DFT results

formula	space group	theory	result
tetragonal Hg$_{2}$BeTe$_{3}$	I4/mmm, No. 139	r2SCAN meta-GGA	crystal density 8.522 g cm⁻³; average nearest-neighbor distance 2.816 Å; a 4.188 Å; c-axis length 17.62 Å; mean Be-site bond distance (CN = 6) 2.868 Å
rhombohedral B$_{5}$NAs$_{2}$Sb$_{2}$	R3m, No. 160	r2SCAN meta-GGA	crystal density 5.433 g cm⁻³; average nearest-neighbor distance 1.970 Å; a 3.434 Å; c-axis length 41.43 Å; first-shell ⟨d⟩ at the B site 2.081 Å
monoclinic Mo$_{5}$Ni$_{2}$	C2/m, No. 12	r2SCAN meta-GGA	crystal density 9.901 g cm⁻³; average nearest-neighbor distance 2.590 Å; a 12.45 Å; lattice parameter b 2.601 Å; c-axis length 6.732 Å; lattice angle β of the conventional cell 113.2 deg
Pt2TiTeSe5	Cm	DFT (PBEsol)	crystal density 8.317 g cm⁻³; average nearest-neighbor distance 2.502 Å; a 6.283 Å; lattice parameter b 11.18 Å; c-axis length 5.477 Å; lattice angle β of the conventional cell 94.09 deg